First-principles data

Q: What does HSE06 ΔSCF on r2SCAN+rVV10 geometries give for a C atom (in a molecule with no bond to the surface; bonded to H, 2 C and Ru; one of 5 alike) of intact adsorbed (2,4-dimethylpentadienyl)(ethylcyclopentadienyl)ruthenium on amorphous SiO2 with 4.1 OH groups/nm² (coverage 0.69 × 10¹⁴ cm⁻²) (remark: its lab check passed, but had no case like this; one small patch, and a learned potential made the glass; the surface is metastable, as it has a lower form)?
A: The C 1s core-level binding energy (CLBE, from the surface's pre-adsorption vacuum level, aligned to one measured peak) is 289.97 eV.

Q: What does PBEsol ΔSCF on r2SCAN+rVV10 geometries give for a C atom (in C4F6; bonded to 2 F and 2 C; one of 2 alike) of reacted octafluorocyclobutane (split into C4F6 (on Ta) and 2 × F (on Ta)) on bare cubic TaN(100), distorted (coverage 0.65 per nm²) (remark: its lab check passed, but had no case like this; the thin slab distorts; the surface is metastable, as it has a lower form; the slab is probably too thin, so it may be 0.4 eV off; other products may be lower)?
A: The C 1s binding energy (referenced to the Fermi level, calibrated to one measured line) is 290.65 eV.